Calculated properties

r2SCAN run on amorphous InGaZnO4, Ga atom (with a share of the trapped electrons; neighbours O at 1.89, 1.96 and 1.96 Å; nearest metal Ga at 2.51 Å; 1.84 Å from the defect) at an O vacancy (charge 0; the missing O was bonded to 1 In and 2 Ga; nearest metals Ga at 1.6 Å, Ga at 1.8 Å, In at 2.3 Å, Zn at 2.9 Å and Zn at 3.0 Å) (remark: such values missed their lab check; a learned potential made the glass) finished: nuclear quadrupole coupling constant C_Q of ⁷¹Ga = -26.3 MHz, quadrupolar asymmetry = 0.47